Simulation summary

compound, system, theory, remark, log10 of the zero-point-corrected forward rate per second (at 125 °C), log10 of the zero-point-corrected forward rate per second (at 400 °C), log10 of the zero-point-corrected reverse rate per second (at 125 °C), log10 of the zero-point-corrected reverse rate per second (at 400 °C)
an O vacancy near the interface of amorphous SiO2 on amorphous InGaZnO4 (model 2), "3.4 Å into the amorphous InGaZnO4 from interface 2, total charge +1, reaction: H in the O vacancy → the vacancy + H on a nearby anion", r²SCAN + transition-state theory with a kT/h prefactor, one path at one site in one model; an end point may not be fully relaxed; not checked against measurements, -2.7, 3.9, 1.2, 6.2